- Lu2O2(O2) (C2/m), Lu vacancy, in equilibrium with the phases into which the crystal would decompose: r2SCAN with HSE06 band edges (remark: further charges may be stable) formation energy at the VBM for charge state -2 6.74 eV, formation energy at the VBM for charge state -3 9.09 eV